First-principles data

isolated neutral Te–Te atom pair, lowest-energy electronic solution found, vs. two non-interacting atoms; scalar-relativistic Hartree-Fock (remark: not checked against measurements); two-body interaction energy at 0.8 Å separation: 794.7 eV; two-body interaction energy at 0.9 Å separation: 507.7 eV; two-body interaction energy at 1 Å separation: 324.2 eV; two-body interaction energy at 1.1 Å separation: 210.8 eV; two-body interaction energy at 1.2 Å separation: 140.3 eV; two-body interaction energy at 1.3 Å separation: 95.27 eV
MFM capacitor at V = 0 (film: Pca21 Hf0.5Zr0.5O2 (001), both electrodes: TiC (111) with C termination), 8 cation planes thick, ordered alloy, rock-salt TiC strained to fit the film, single domain, polarization counted from cubic fluorite, at the interface that the polarization points away from; r2SCAN+rVV10 (remark: not checked against measurements; an electrode reconstructed; an interface reacted); number of contacts per unit area between film Hf and electrode C atoms: 12.6 per nm²; shortest contact distance between film Hf and electrode C atoms: 2.28 Å; average contact length d_avg from hafnium in the film to carbon in the electrode: 2.59 Å; number of contacts per unit area between film Zr and electrode C atoms: 13.9 per nm²; shortest contact distance between film Zr and electrode C atoms: 2.33 Å; average contact length d_avg from zirconium in the film to carbon in the electrode: 2.67 Å
the aqueous reaction SiF(CH3)2(OSiH3) + HF → SiF2(CH3)2 + SiH3(OH), undissociated molecules at 1 mol/L in pure water, no explicit solvent; ωB97M-V/C-PCM//B3LYP-D4 (remark: checked against only a few measurements); reaction free energy at 25 °C: -28.3 kJ mol⁻¹
IrAl (Pm-3m), Al-site vacancy (VAl); DFT-PBEsol (remark: the same calculation in r2SCAN missed its lab check on diffusion in compounds; pairs of vacancies form at almost no cost in this crystal); effective energy of formation of the defect at 300 °C, stoichiometric crystal: 0.12 eV
Ca5Ir (Pnma), r2SCAN-relaxed structure, c < a < b; DFT-PBEsol; ballistic-limit conductance per cross-sectional area, current crossing the (111) plane: 0.238 ×10¹⁵ S/m²
amorphous In-Ga-Zn oxide (In:Ga:Zn = 4:1:1), O atom (neighbours Ga at 1.93 Å (which has 5 O), In at 2.12 Å (6 O), In at 2.27 Å (6 O), In at 2.58 Å (6 O); 2.44 Å from the defect) at interstitial H (charge -1; as H on metal; nearest metals In at 1.9 Å, In at 2.2 Å, In at 2.5 Å, In at 2.6 Å and Zn at 3.2 Å); DFT-r2SCAN (remark: not checked against measurements; a learned potential made the glass; usually not the lowest form at this charge; includes a lasting rearrangement of the glass; without the cell's charged background, about 0.2 eV higher per unit of positive charge; with the core hole its sign may differ); initial-state chemical shift of the O 1s binding energy from its mean in the defect-free film: -0.41 eV; initial-state contribution to the O 1s binding energy shift, referenced to the same atom with no defect present: -0.28 eV
reaction 1/2 [RhCl(CO)2]2(g) → Rh(s) + 2 CO(g) + Cl(g); optB88-vdW//rev-vdW-DF2 (remark: this method missed its lab check, putting depositions too far uphill); reaction energy (electronic): 3.83 eV; ΔG_rxn (200 °C, each gas at 1 bar): 2.15 eV; ΔG_rxn (300 °C, each gas at 1 bar): 1.83 eV; ΔG_rxn (400 °C, each gas at 1 bar): 1.51 eV
fluorinated alpha-Al2O3(0001), 15.3 F/nm², ligand transfer F* + AlCl(CH3)2 → Cl* + AlF(CH3)2, which hands Cl to a top Al atom (originally bonded to 3 O and 3 F; already with 2 Cl in place of as many F), 1.37 nm² slab cell; r2SCAN+rVV10 (remark: not checked against measurements); E_ads before reaction (negative = bound): -0.41 eV
excess carbon atom in a-Ta2N, in one cell, at the most stable site, with nearby atoms Ta 2.11, Ta 2.17, Ta 2.21, Ta 2.28, Ta 2.33, Ta 2.51 Å away; DFT-r2SCAN (remark: a learned potential made the glass); C vibrational frequency (frozen host, lowest of three modes): 414 cm-1; second-highest of the three vibrational frequencies of C in the frozen host: 569 cm-1; highest of the three normal-mode frequencies of carbon in a rigid host: 668 cm-1
stack of α-In2Se3-type Ga2Se3 (fourfold side up), α-In2Se3-type Ga2Se3 (fourfold side up) and α-In2Se3-type Ga2Se3 (fourfold side down) (bottom to top) in AcBbA BaCcB CaAbC stacking, site letters run upward through the stack, cations lowercase and anions uppercase; r2SCAN+rVV10 (remark: not checked against measurements; rough, as the gap is nearly or fully closed); vertical distance between the adjacent surface atomic planes of layers 1 and 2, counted from the bottom: 3.291 Å; vertical distance between the adjacent surface atomic planes of layers 2 and 3, counted from the bottom: 3.296 Å
wurtzite GaN with Y on 33.3% of the cation sites, stress-free, one quasi-random Ga32Y16N48 cell; DFT-HSE06 (remark: this method missed its lab check); computed bandgap energy (counting any defect levels): 3.05 eV
Cu (Fm-3m), in tension along [110], other stresses relaxed; DFT-r2SCAN; lowest phonon frequency at 6.2% tensile strain (small-supercell wavevectors, translational modes excluded, negative if imaginary): 1.90 THz